DFT-LDA gives AlCu2Ca (No. 166) a density of electronic states g(E) within roughly 0.2 eV on either side of the Fermi level of 0.446 states/eV per atom, an average electron speed at the Fermi level of 7.286 10⁵ m/s, a G_VRH of 35.95 GPa, a Hill-averaged Young's modulus of 90.97 GPa, a stiffness matrix element C11 of 173.2 GPa and a stiffness matrix element C12 of 57.18 GPa. SCAN+rVV10 predicts that Co2FeTa2 (No. 71) has a density of electronic states g(E) within roughly 0.2 eV on either side of the Fermi level of 0.955 states/eV per atom, a spin polarization ratio near the Fermi energy of -14.49 % and a largest on-site spin moment of 2.497 μB.